Computed values

With r2SCAN, we obtain for a Si dangling bond (backed by three C) with added NH2 near the interface of Al2O3 on 4H-SiC(0001) (0.9 Å into the 4H-SiC from interface 1, the Si face, (0001), of 4H-SiC against Al2O3) (remark: one site in one model; shallow levels aren't counted; a lower structure may be missing; the passivant also bonds to other atoms; its depth differs with its charge) a stable charge across the gap of 4H-SiC of 0.00 e.
Calculations on a Si dangling bond (backed by three C) with added NH2 near the interface of SiO2 on the polar faces of 4H-SiC (model 3) (0.7 Å into the 4H-SiC from interface 1, the Si face, (0001), of 4H-SiC against SiO2) with r2SCAN (remark: one site in one model; shallow levels aren't counted; a lower structure may be missing; its depth differs with its charge) yield a stable charge across the gap of 4H-SiC of 0.00 e.